Simulation summary

We ran HSE06 on Tl2CuZnScTe4 (No. 160) and found that its computed least direct gap is 1.38 eV. We ran r2SCAN on double perovskite Ba2ScNbO6 and found that its computed band gap is 3.22 eV. We ran r2SCAN+rVV10 on thulium sulfide (Tm3S4) (No. 47) and found that its density is 6.71 g/cm³, its energy above competing phases is 43 meV/atom and its states at Fermi level is 0.23 per eV per atom. When lanthanum silver titanium oxide (LaAgTi2O6) (No. 65) (gap: own, wavelength: 589, thickness: 500) is calculated with r2SCAN with independent particles and r2SCANh's gap, at long wavelengths, the long-wave refractive index by independent particles is 2.39 and the long-wave birefringence by independent particles is 0.021. When Li3Cu3Mg15Ni16TaO38 (R3) is calculated with r2SCAN+U, the bulk modulus is 177 GPa. We ran HSE06 on yttrium tungsten molybdenum oxide (YWMoO6) (No. 149) and found that its computed band gap is 1.85 eV. We ran r2SCAN+rVV10 on strontium calcium arsenide (Sr2CaAs2) (No. 122) and found that its formation energy is -1.33 eV per atom. We ran Meep, on r2SCAN on yuanjiangite (AuSn) and found that its contrast of the mask's dense lines is 93.4 % and its mask's difference in best focus between two pitches is 14.2 nm. We ran r2SCAN on BaSr2Ta2Si2N8 (No. 29) and found that its shear modulus is 49 GPa and its Young's modulus is 125 GPa. When potassium molybdenum arsenide (KMoAs) (No. 176) is calculated with r2SCAN, the formation energy is -0.37 eV per atom. We ran HSE06 on hafnium tin oxide (HfSnO4) (No. 47) and found that its computed least direct gap is 3.80 eV and its computed band gap with spin-orbit coupling is 3.80 eV. We ran r2SCAN+rVV10 on Cs6Rb2Pd intermetallic (No. 225) and found that its magnetic moment is 0.00 μB per atom. We ran r2SCAN on Ag2SiO3 (No. 14) and found that its computed band gap is 0.97 eV. We ran PBE0 on Sr2Br3F13 (No. 2) and found that its static dielectric constant is 6.3. When Bi3Sb6Te (No. 160) is calculated with r2SCAN+rVV10, the plasma frequency along a is 5.16 eV, the plasma frequency along b is 5.16 eV, the plasma frequency along c is 3.51 eV and the highest plasma frequency of any direction is 5.16 eV. When the (11-28) facet of lanthanum nickel phosphide (La2NiP2) (No. 194) (non-spin-polarized) is calculated with r2SCAN, the surface energy is 1.09 J/m². We ran r2SCAN on Sc7Ge2N10 (No. 164) and found that its bulk modulus is 141 GPa. When calcium titanium oxide (CaTi3O7) (No. 15) is calculated with r2SCANh, the computed band gap is 3.92 eV. When Cu3NiSiS5 (No. 1) is calculated with r2SCAN, the formation energy is -0.51 eV per atom. When LiCu2VS4 (P-42m) is calculated with r2SCAN, the volume is 21.3 Å³ per atom. When zirconium tin oxide (ZrSn3O8) (No. 10) is calculated with r2SCAN, the magnetic moment is 0.00 μB per atom. When SrGe2As2 (No. 166) is calculated with r2SCAN, the magnetic moment is 0.00 μB per atom. When platinum vanadium oxide (PtVO4) (No. 12) is calculated with r2SCAN+U, the shear modulus is 34 GPa and the Young's modulus is 91 GPa. We ran r2SCAN on Y2O2(O2) (C2/m) and found that its density is 5.20 g/cm³ and its cohesive energy is 6.50 eV/atom.